DFT results

1. Hf₂ZrTiN₄ in P2/m, biaxial ε∥ = +1%, (001) plane: DFT-PBEsol lattice parameter along the a axis 5.507 Å, lattice parameter b 3.189 Å, lattice constant c 5.421 Å, mass per unit volume 10.24 g/cm3, average nearest-neighbor distance 2.228 Å, shortest Hf–neighbor distance in the first coordination shell 2.221 Å
2. hexagonal LaCl3 in P63/m, +2.4% biaxial strain in the (0001) plane: DFT-PBE lattice parameter along the a axis 7.775 Å, lattice constant c 4.285 Å, mass per unit volume 3.631 g/cm3, average nearest-neighbor distance 2.937 Å, shortest Cl–neighbor distance in the first coordination shell 2.937 Å, distance from Cl to its farthest first-shell neighbor 3.523 Å [expt.: unstrained LaCl3 (hexagonal, P63/m): a = 7.483, c = 4.364 Å, density = 3.818 g/cm³]
3. WMoSe2Te2 in P3m1, +1.5% biaxial strain in the (0001) plane: rev-vdW-DF2 lattice parameter along the a axis 3.469 Å, lattice constant c 13.49 Å, mass per unit volume 8.183 g/cm3, average nearest-neighbor distance 2.624 Å, shortest Se–neighbor distance in the first coordination shell 2.568 Å, distance from Se to its farthest first-shell neighbor 2.573 Å
4. CdZnO2 in P3m1, +0.5% biaxial strain in the (0001) plane: DFT-PBE lattice parameter along the a axis 3.460 Å, lattice constant c 5.676 Å, mass per unit volume 5.920 g/cm3, average nearest-neighbor distance 2.053 Å, shortest O–neighbor distance in the first coordination shell 1.971 Å, distance from O to its farthest first-shell neighbor 2.237 Å
5. Ga₂PAs in Pm, Pm chemical order, 56% hetero-pairs: DFT (LDA) lattice parameter along the a axis 6.738 Å, lattice parameter b 3.891 Å, lattice constant c 9.524 Å, mass per unit volume 4.894 g/cm3, average nearest-neighbor distance 2.360 Å, conventional unit-cell parameter β 90.02 degrees
6. corundum-type indium sesquioxide: DFT-PBEsol lattice parameter along the a axis 5.518 Å, lattice constant c 14.55 Å, mass per unit volume 7.210 g/cm3, average nearest-neighbor distance 2.133 Å, closest interatomic contact involving indium 2.133 Å [expt.: a = 5.49, c = 14.52 Å (corundum type), density = 7.31 g/cm³ (rhombohedral, calculated from the unit cell)]
7. SrAg₄PSb in R3m, biaxial ε∥ = -2%, (0001) plane: DFT-PBEsol lattice parameter along the a axis 4.458 Å, lattice constant c 24.82 Å, mass per unit volume 7.834 g/cm3, average nearest-neighbor distance 2.714 Å, shortest Sr–neighbor distance in the first coordination shell 3.140 Å, distance from Sr to its farthest first-shell neighbor 3.899 Å
8. Hf₂Ti₃N₅ in C2/m, +1.5% strain applied along the [001] axis: DFT-r2SCAN lattice parameter along the a axis 10.24 Å, lattice parameter b 3.081 Å, lattice constant c 7.662 Å, mass per unit volume 9.013 g/cm3, average nearest-neighbor distance 2.123 Å, shortest Hf–neighbor distance in the first coordination shell 2.142 Å
9. double perovskite Cs₂NaBiI₆, biaxial ε∥ = +0.75%, (111) plane: DFT-r2SCAN lattice parameter along the a axis 12.39 Å, mass per unit volume 4.394 g/cm3, average nearest-neighbor distance 3.330 Å, shortest Bi–neighbor distance in the first coordination shell 3.068 Å, distance from Bi to its farthest first-shell neighbor 3.068 Å, out-of-plane strain ε⊥ for the (111) orientation -0.687 %
10. Zn2HfSnO6 in R3, -1% uniaxial strain along [0001]: DFT-PBE lattice parameter along the a axis 5.351 Å, lattice constant c 14.23 Å, mass per unit volume 7.397 g/cm3, average nearest-neighbor distance 2.017 Å, shortest Zn–neighbor distance in the first coordination shell 1.994 Å, distance from Zn to its farthest first-shell neighbor 2.016 Å
11. Tl2In2Cr2O7 in P-3m1: PBE+U lattice parameter along the a axis 5.951 Å, lattice constant c 7.896 Å
12. Zr₆NiTe₂ in P-62m, biaxial ε∥ = +2.4%, (0001) plane: DFT-PBEsol lattice parameter along the a axis 7.828 Å, lattice constant c 3.585 Å, mass per unit volume 7.517 g/cm3, average nearest-neighbor distance 2.809 Å, shortest Zr–neighbor distance in the first coordination shell 2.597 Å, out-of-plane strain ε⊥ for the (0001) orientation -2.112 %
13. LaSbSc₂O₆ in R32, at a pressure of 4 GPa: DFT-r2SCAN lattice parameter along the a axis 5.692 Å, lattice constant c 13.69 Å, mass per unit volume 5.790 g/cm3, average nearest-neighbor distance 2.115 Å, shortest Sc–neighbor distance in the first coordination shell 2.059 Å, distance from Sc to its farthest first-shell neighbor 2.108 Å
14. CoNiSi₂ in P2₁, -1% strain applied along the [100] axis: DFT-PBEsol lattice parameter along the a axis 4.369 Å, lattice parameter b 4.434 Å, lattice constant c 4.439 Å, mass per unit volume 6.713 g/cm3, average nearest-neighbor distance 2.315 Å, shortest Ni–neighbor distance in the first coordination shell 2.330 Å
15. LaLuO2S in P3m1, +1.5% biaxial strain in the (0001) plane: DFT-PBE lattice parameter along the a axis 4.024 Å, mass per unit volume 5.663 g/cm3, average nearest-neighbor distance 2.249 Å, distance from O to its farthest first-shell neighbor 2.383 Å, out-of-plane strain ε⊥ for the (0001) orientation -1.914 %
16. wurtzite indium(III) nitride, biaxial ε∥ = -1%, (11-20) plane: DFT-PBEsol lattice parameter along the a axis 3.521 Å, lattice constant c 5.659 Å, mass per unit volume 6.975 g/cm3, average nearest-neighbor distance 2.149 Å, shortest N–neighbor distance in the first coordination shell 2.149 Å, distance from N to its farthest first-shell neighbor 2.157 Å [expt.: unstrained InN (wurtzite, P63mc): a = 3.548 Å (298 K), density = 6810 kg/m³ (300 K)]